First-principles data

* ordered In₀.₃₇₅Ga₀.₃₇₅Al₀.₂₅Sb [P3m1]: revPBE+D3 calculated bandgap energy 0.00 eV
* CsLiZnF4 [P4/mmm], at 2 GPa: HSE06@PBE calculated bandgap energy 6.38 eV
* Al₃Ga₂InN₆ [Cm]: DFT-PBE calculated bandgap energy 1.99 eV
* ordered GaSe₀.₇₅S₀.₂₅ [P3m1]: GW (G0W0 from PBE) calculated bandgap energy 1.93 eV
* Mg2ZnO3 [P-3m1], -2.4% biaxial strain in the (0001) plane: PBE0@PBE calculated bandgap energy 5.81 eV
* TaCrS₄ [P6̄m2], lattice parameters set to CrTaSe₄ values: DFT (LDA) calculated bandgap energy 0.00 eV
* ordered Mg₀.₅Zn₀.₅SnO₂ [Pm]: vdW-DF calculated bandgap energy 1.71 eV
* rutile stannic oxide [P4₂/mnm]: DFT-PBE calculated bandgap energy 1.06 eV [experiment: band gap 3.7 eV (rutile)]